When TcZr$_2$ in I4/mmm is calculated with r2SCAN (remark: the magnetic order is undecided), the max. atomic moment is 0.24 Bohr magnetons, the magnetisation μ$_{0M}$ is 0.00 T, the magnitude of the spin polarization at the Fermi level is 0.0 % and the energy of the lowest non-ferromagnetic order relative to the ferromagnetic state is -3 meV per magnetic atom.
We ran PBEsol on CeO$_6$Zr$_2$ in Pca2$_1$ and found that its maximum longitudinal piezoelectric constant e$_{33}$ is 1.11 C/m2, its piezoelectric charge coefficient d$_{33}$ along the direction of its maximum is 4.0 pC/N, its piezoelectric voltage coefficient g$_{33}$ along the direction of its maximum is 16.4 mV m/N, its max. piezoelectric shear coefficient d$_{shear}$ is 8.8 pC/N, its piezoelectric d coefficient for hydrostatic loading is 6.7 pC/N and its max. k_t² is 1.8 %.
When Cl$_2$F$_5$Rb$_3$ in P-3m1 is calculated with r2SCAN, the formation energy is -2.0 eV/atom.
We ran r2SCAN on Sr3CdZn5O9 in Cc and found that its formation energy is -2.0 eV/atom.
When Ge$_2$S$_3$Y$_3$ in I4/mmm is calculated with r²SCAN+rVV10, the hyperbolic bandwidth is 0.76 eV, the chroma C* is 11, the lightness L* is 62, the a* is 11, the b* value is 3 and the lowest plasma energy E$_p$ over electric-field directions is 0.45 eV.
When B$_2$TaW in Amm2 is calculated with phonons alone in PBEsol, at 300 K, the electron MFP at 300 K is 8.0 nm.
We ran r2SCAN on F$_7$Lu$_2$Rb in Cccm and found that its electronic contribution to the dielectric constant is 2.15, its frequency of the lowest-lying optic mode at the zone centre is -46 cm-1 and its frequency of the highest optical mode at the Γ point (LO–TO splitting included) is 573 cm-1.
When Al$_3$Fe$_4$Os$_2$Ta$_3$ in I4/mmm is calculated with r2SCAN, the formation energy is -0.4 eV/atom.
We ran an independent-particle absorption spectrum (r²SCAN+D4, shifted to HSE06's gap) on BrClTe$_2$Th in P-1 (remark: by direct transitions alone, 1.07 eV above the indirect gap) and found that its photon energy at α = 1 × 10⁴ cm⁻¹ is 1.84 eV.
When monoclinic NaPOS2 in No. 4 is calculated with r²SCAN+rVV10, the calculated density is 2.12 g/cc, the formation energy with respect to competing phases is 42 meV atom⁻¹ and the cohesion energy is 3.97 eV/atom.
We ran r²SCAN+rVV10 on ThTi2O6 in C2/m and found that its hole effective mass in the heaviest direction is 3.77 m_e, its VB1–VB2 splitting at the VBM is 0.48 eV, its minimum energy separation to the next conduction band for states near the CBM is 0.27 eV and its minimum splitting between the top two valence bands near the VBM is 0.18 eV.
When SrO2 in I4/mmm is calculated with r2SCAN, the electronic contribution to the dielectric constant is 3.10, the frequency of the lowest-lying optic mode at the zone centre is 114 cm-1, the frequency of the highest optical mode at the Γ point (LO–TO splitting included) is 928 cm-1 and the mean wavenumber of the polar vibrational modes is 188 cm-1.
When Be$_2$F$_5$Na in P321 is calculated with r²SCAN+rVV10, the mean atomic volume is 10 A^3/atom.
We ran PBEsol, quasi-harmonic to first order on ordered Ga$_{0.25}$Al$_{0.75}$ in Pm-3m and found that its mean linear thermal expansivity at 300 K calculated with the PBEsol functional is 24.6 ppm/K and its mode-averaged Grüneisen parameter at 300 K calculated with the PBEsol functional is 2.20.
We ran r²SCAN+rVV10 on Be$_4$NaP$_3$ in P4/mmm and found that its ε(0) is 18.
We ran r2SCAN on Ag$_2$P$_2$Sr in I4/mmm and found that its formation energy is -0.5 eV/atom.
When AlBaHSi in P3m1 is calculated with HSE06, the calculated minimum direct band gap is 1.66 eV, the calculated density is 3.83 g/cc and the formation energy with respect to competing phases is -72 meV atom⁻¹.
We ran BSE on r²SCAN on BeH$_4$Na$_2$ in Fddd and found that its X-ray linear dichroism (XLD) at the beryllium K edge is 7 Mb and its E$_{CBM}$ − E$_{peak}$ for the first Be K-edge XANES peak (BSE) is 1.9 eV.
We ran r2SCAN on MgO$_6$Sb$_2$Ti in R3m and found that its formation energy is -2.2 eV/atom.
We ran r2SCAN on Ga$_2$Mg$_2$O$_5$ in P2$_1$ and found that its electron DOS mass is 0.37 m_e, its m*$_e$ along the lightest axis is 0.37 m_e, its largest principal value of the conduction-band effective mass tensor is 0.38 m_e, its vertical energy gap from the conduction band edge to the next band up is 3.12 eV, its valence-band DOS effective mass is 16.95 m_e and its m$_h$* along the lightest direction is 7.82 m_e.
When CrS$_3$Sm in Pnma is calculated with r2SCAN (remark: 4f moments left out), the max. atomic moment is 2.70 Bohr magnetons, the magnetisation μ$_{0M}$ is 0.00 T and the energy of the lowest non-ferromagnetic order relative to the ferromagnetic state is -21 meV per magnetic atom.
We ran r2SCAN on CuGaP$_4$Si$_2$ in Pmn2$_1$ and found that its ε(0) is 12.
We ran r2SCAN on ZnGa3Sb3Te in Pmm2 and found that its magnetic moment is 0.0 Bohr magnetons per atom.
We ran PBEsol, Reuss's bound at 300 K on GeZr in Cmcm and found that its B$_R$ (300 K, PBEsol) is 129.4 GPa.